Computed values

formula & case & theory & remark & top of the proposed energy profile, referenced to the adsorbed reactant [eV] & E_max of the proposed path vs. gas-phase reactant [eV] \\
\hline
reaction Al(Me-amd)(CH3)2* → Al(Me-amd)(CH3)* + CH3* on Al-terminated θ-CuAl2(001) & Me-amd: N,N'-dimethylacetamidinate & rev-vdW-DF2 & this method missed its lab check; no saddle, as the path falls straight to the products & 0.30 & -1.47 \\